formula, space group, theory, result
orthorhombic Ag4AuPd3Sc4, Imm2, r2SCAN, average bond length from Pd to its 10 closest atoms 2.874 angstrom
monoclinic Zn2PtPdIr2Ca4, Cm, r2SCAN, average bond length from Pd to its 10 closest atoms 2.904 angstrom; average bond length from Pt to its 10 closest atoms 2.904 angstrom